non-crystalline InGaZnO$_4$ formed by cooling at 3 kelvin per picosecond, O atom (bonded to 2 In and 1 Zn; 3.13 Å from the defect) at an O vacancy holding one H (charge -1; as H on metal; the missing O was bonded to 3 Ga; nearest metals Ga at 1.9 Å, Ga at 2.4 Å, Ga at 2.5 Å, Ga at 2.7 Å and Zn at 3.4 Å) by HSE06 on r2SCAN geometries (remark: such values missed their lab check; a learned potential made the glass; it may ionize in a larger cell; metals trap two of the electrons, and in HSE06 such forms are almost never as stable as charge +1) → quadrupole coupling C_Q of ¹⁷O 6.80 MHz